We ran vdW-DF-C09 on C₂INO in P-1, triclinic and found that its hole effective mass mh* harmonically averaged over directions is 1.881 m₀.